Simulation summary

PBEsol+D3 run on ordered In₀.₅Al₀.₅N in P3m1, (11-20) surface, 5.0 Å film (remark: doubtful: it includes the strain energy of another functional's geometry) finished: surface energy = 1.93 J/m²